Formula, Symmetry, System, Method, Specific surface energy [J m⁻²]
B16 Co15 Ge1, Cm, "(021)-oriented surface, no spin", r2SCAN, 1.77
Cd1 Mg1 P4 Sn2, I-4, (001)-oriented surface, r2SCAN+rVV10, 0.93